DFT results

Crystal  Symmetry  Functional  Result  measured
Gd2Re2C3  C2/m  r2SCAN meta-GGA  Re quadrupolar coupling constant CQ (absolute value) 1795 MHz; highest Re NQR frequency 532 MHz  -
tetragonal Ce₂PoO₂  I4/mmm, no. 139  r2SCAN meta-GGA  E_form -3.11 eV per atom  -
Ca2Sb2O7  Imma  HSE06 hybrid DFT  calculated direct band gap 4.09 eV; calculated SOC-corrected band gap 3.79 eV; calculated SOC-corrected minimum direct gap 4.09 eV  band gap 4.02 eV
tetragonal Y₄ScS₅  I4/mmm, no. 139  r2SCAN meta-GGA  bulk modulus B0 100 GPa  -